Simulation summary

CoMnCr4S8 in F-43m, #216 by r2SCAN => rms displacement along one axis at 298 K (Co) 0.081 Å, rms displacement along one axis at 298 K (Mn) 0.087 Å, rms displacement along one axis at 298 K (Cr) 0.074 Å, rms displacement along one axis at 298 K (S) 0.079 Å
chalcopyrite MgGeAs2 by r2SCAN => mean linear thermal expansion (1000 K) 6.4 ppm/K, mean linear thermal expansion (1300 K) 6.4 ppm/K
MnTiO3 in Pnma by r2SCAN+U => energy above hull 51 meV/atom, density 4.84 g/cm³ [measured: MnTiO3 (R-3): density 4.54 g/cm³ (298 K)]
Cs2Ni3Se4 in Fmmm, #69 by r2SCAN+rVV10 => energy of formation -0.78 eV per atom
TiSn3O8 in Immm by HSE06 => electronic permittivity 4.34, refractive index 2.08, birefringence 0.154, reflectance below the gap 0.124, electronic polarisability 17.6 Å³ per formula unit
wittichenite-type Cu3SbS3 by r2SCAN (remark: signs depend on the cell's orientation) => second-harmonic coefficient (d14) -14.4 pm/V
half-Heusler DyNiSb, T/K = 300 by r2SCAN => frequency below which heat is carried (50%) 73 cm-1, frequency below which heat is carried (90%) 144 cm-1
Cs(NH3)NH2 in Pnma, #62 by r2SCAN => mean phonon frequency (Cs) 53 cm-1, mean phonon frequency (N) 395 cm-1, mean phonon frequency (H) 1618 cm-1